First-principles data

Compound & Case & Method & Remark & Result \\
\hline
amorphous Al2O3 with 7.2 F atoms/nm² & Si atom (bonded to 3 H and N) of intact adsorbed SiH3(NiPr2), surface coverage 0.90 nm⁻² & PBEsol ΔSCF on r2SCAN+rVV10 geometries & not checked against measurements; one small patch, and a learned potential made the glass; the surface is metastable, as it has a lower form; a bond of the surface opens & Si 2p3/2 core-level shift with respect to gaseous SiH3(NiPr2) (its Si bound to 3 H and N) 1.30 eV \\
amorphous InGaZnO4 of low density (5.24 g/cm³) & O atom (bonded to 2 In and 1 Zn at 1.90 to 2.09 Å), defect-free, quenched sample 3 & DFT-r2SCAN & such values missed their lab check; a learned potential made the glass & ¹⁷O quadrupole coupling constant (C_Q) 3.91 MHz; electric-field-gradient (EFG) asymmetry η 0.20 \\
amorphous In-Zn-O with In:Zn = 1:3 & O atom (bonded to 1 In and 3 Zn; 3.97 Å from the defect) at interstitial H (charge +1; as a hydroxyl; nearest metals Zn at 2.4 Å, Zn at 2.4 Å, Zn at 2.5 Å, Zn at 2.9 Å and Zn at 2.9 Å) & HSE06 on r2SCAN geometries & such values missed their lab check; a learned potential made the glass & ¹⁷O quadrupole coupling constant (C_Q) 1.52 MHz \\
Cu (111), bare & reaction Hf(NMe2)4 → C8H23HfN4* + H* (by C-H scission; Hf(NMe2)4 = tetrakis(dimethylamido)hafnium) at a full inhibitor layer of diethyl sulfide (bound by Et2S → C4H9S* + ½ H2; 2.7 per nm²), A = 1.48 nm² per cell & rev-vdW-DF2//r2SCAN+rVV10 & not checked against measurements; a product has no bond to the surface, and might desorb; the inhibitors move aside, over an unknown barrier & reaction energy to the adsorbed products, relative to the separated reactants 0.82 eV \\
gas-phase DEA channel Os(OH)2 + e⁻ → Os(OH)⁻ + OH & - & B2GP-PLYP-D3(BJ)//ωB97X-D3(BJ) & not checked against measurements; a ground state's spin is unsure & thermodynamic threshold energy at 0 K 3.25 eV \\
the gas-phase reaction P(OH)2 → P(OH) + OH & - & a collision-limit estimate on r2SCAN-D4//PBE0-D3(BJ) & not checked against measurements & log10 of the upper limit to the high-pressure-limit rate constant (s⁻¹) at 200 °C -25.9; log10 of the upper limit to the high-pressure-limit rate constant (s⁻¹) at 300 °C -18.5; log10 of the upper limit to the high-pressure-limit rate constant (s⁻¹) at 400 °C -13.2 \\
2-atom platinum cluster on the (0001) surface of cobalt & not reacted with the substrate & RPBE & the same calculation in r2SCAN+rVV10 missed its lab check & energy of the heaped or upright form less the flat-lying form 2.31 eV \\
isolated system of one neutral carbon atom and one neutral platinum atom & lowest electronic state found, relative to the separated-atom limit & scalar-relativistic CCSD(T) & not checked against measurements; lacks spin-orbit coupling, which matters here & interaction energy ΔE_int at 0.8 Å 126.2 eV; interaction energy ΔE_int at 0.9 Å 69.68 eV; interaction energy ΔE_int at 1 Å 37.27 eV; interaction energy ΔE_int at 1.1 Å 18.22 eV; interaction energy ΔE_int at 1.2 Å 6.864 eV; interaction energy ΔE_int at 1.3 Å 0.137 eV \\
α-AlF3 & Mo interstitial defect & DFT-HSE06 & a lower state may be missing; the carriers may be the host's own; a charge may not be stable; this method missed its lab check & most positive stable charge 4 e \\
ZrO2 in the tetragonal P42/nmc phase with 6.25% lanthanum and 6.25% tantalum substitution on the cation sublattice & cell and ions relaxed to zero stress, single Zr28La2Ta2O64 SQS cell & DFT-r2SCAN & not checked against measurements & smallest pseudocubic lattice constant 5.126 Å; b_pc (a_pc ≤ b_pc ≤ c_pc) 5.131 Å; longest pseudocubic lattice constant 5.275 Å \\
gaseous [In(OEt)]2 & - & PBE0-D3(BJ) & - & molecular dipole moment 0.10 D; HOMO level -5.72 eV; calculated ε_LUMO − ε_HOMO 4.66 eV; ZPE correction to the electronic energy 365.7 kJ mol⁻¹; S°_298 477 J/(mol K); harmonic wavenumber of the strongest infrared band 1132 cm-1 \\
bare Mo(110) & surface Mo atom (bonded to 10 Mo, and to Cl of the adsorbate; level with the adsorbate-free surface's top heavy atom; one of 3 alike) beside reacted SiMe3Cl (split into C3H9Si (on Mo) and Cl (on Mo)), coverage 0.89 per nm² & r2SCAN ΔSCF on r2SCAN+rVV10 geometries & its lab check passed, but had no case like this; other products may be lower & Mo 3d5/2 binding energy (referenced to the Fermi level, calibrated to one measured line) 227.73 eV; Mo 3d5/2 binding energy shift relative to the substrate peak -0.16 eV; initial-state contribution to the Mo 3d5/2 core-level shift relative to the substrate peak -0.01 eV; final-state (screening) contribution to the Mo 3d5/2 binding energy shift from the substrate line -0.15 eV \\